When a W interstitial in 4H-carborundum is calculated with r2SCAN, the distance from the W atom to its nearest neighbour, C (charge +4) is 1.87 Å, the distance from the W atom to its nearest neighbour, C (charge +3) is 1.99 Å, the distance from the W atom to its nearest neighbour, C (charge +2) is 2.09 Å, the distance from the W atom to its nearest neighbour, C (charge +1) is 2.19 Å and the distance from the W atom to its nearest neighbour, C (charge 0) is 2.20 Å.